DFT results

Within r2SCAN+rVV10, 4H-SiC(0001), with one H on each top Si atom, after adsorbing 3.1 HF per nm² (surface unit cell of 0.98 nm²) (remark: a rebuilt layer, which a real surface needn't reach; from a provisional projection; on the hexagonally stacked one of this polytype's two terraces) is found to have an average H–C ICOHP of added H bonded to 1 C of -8.13 eV and an average H–C ICOBI of added H atoms coordinated to 1 C of 0.93.